Crystal & Symmetry & Case & Theory & Result \\
\hline
Ta$_2$WS$_5$Se & Cm, monoclinic & substitutional P on the S site (site 3 of 3), 1/20 substitution & r2SCAN+SOC & density of states within about 0.4 eV of the Fermi level 0.493 states/eV per atom \\
Ag$_2$TeI$_4$(101) surface & I4/m, tetragonal & thickness t = 11.0 Å & DFT-r2SCAN & electron affinity 3.99 eV \\